Calculated properties

- Br6 Ga1 In2 Np1 [R3, rhombohedral]: r2SCAN+rVV10 hole effective mass in the ab plane 24 m0
- ZrNb3C4 [R-3m]: r²SCAN worst-axis ρ$_{0λ}$ 11.7 ×10⁻¹⁶ Ω m²
- NiPtHfO6 [P42nm]: r2SCAN+U DOS effective mass m$_{d}$* of the conduction band 12 m0, effective density of states at the conduction band edge at 300 K 1.1e+21 per cm³, energy of the next same-spin conduction band above the lowest conduction band 0.00 eV, effective mass (holes) 2.3 m0, m*$_{DOS}$,h 5.9 m0, valence band effective density of states N$_{v}$ at 300 K 3.6e+20 per cm³
- C1 Zn1 [P6$_{3}$/mmc, hexagonal]: r2SCAN+rVV10 C–C nearest-neighbor distance 1.43 Å, Zn–Zn nearest-neighbor distance 2.47 Å
- Ca6 Mg3 Zn1 [P2$_{1}$/m, monoclinic]: r²SCAN average Bader charge of Ca 1.15 e, average Bader charge of Mg -1.57 e, average Bader charge of Zn -2.21 e
- Ni12Sn3Sb [P4/mmm]: r²SCAN hyperbolic spectral bandwidth Δ(ħω) 0.00 eV, average imaginary part of the interband relative permittivity (800–2500 nm) 60
- Ag3 Ga12 Zn1 [P4/mmm, tetragonal]: r²SCAN unscreened Drude plasma energy 9.33 eV, minimum unscreened plasma energy over polarizations 8.95 eV, first (lowest) plasmon energy 13.65 eV, plasmonic figure of merit −ε′/ε″ at 633 nm 1.9, total solar absorptance of an opaque surface 12 %, visible light transmission (VLT) through a 10 nm film 10 %
- B2 C1 Ca1 Pt2 [I4/mmm, tetragonal]: r²SCAN unscreened Drude plasma energy 3.61 eV, first (lowest) plasmon energy 14.72 eV, total solar absorptance of an opaque surface 50 %, visible light transmission (VLT) through a 10 nm film 27 %, hyperbolic spectral bandwidth Δ(ħω) 0.00 eV, average imaginary part of the interband relative permittivity (800–2500 nm) 20
- Bi2 Ca2 Mg1 [Ibam, orthorhombic]: HSE theoretical E$_{g}$^dir 1.25 eV, theoretical band gap with SOC 0.74 eV, theoretical SOC-corrected minimum direct gap 0.74 eV
- CaNi4Al8 [I4/mmm]: r²SCAN average Bader charge of Ca 1.27 e, average Bader charge of Ni -2.14 e, average Bader charge of Al 0.91 e
- Mg2Pt2In [P4/mbm]: r²SCAN 5d orbital population per Pt atom (occupied states) 9.3, centroid of the occupied Pt 5d PDOS (E$_{F}$ = 0) -3.35 eV, 5s orbital population per In atom (occupied states) 1.4, centroid of the occupied In 5s PDOS (E$_{F}$ = 0) -5.70 eV, 5p orbital population per In atom (occupied states) 2.4, centroid of the occupied In 5p PDOS (E$_{F}$ = 0) -3.78 eV
- FrNiTiOF5 [Imma]: r2SCAN+U 2p orbital population per F atom (occupied states) 5.7, normalized first moment of the occupied F 2p projected density of states about the VBM -3.31 eV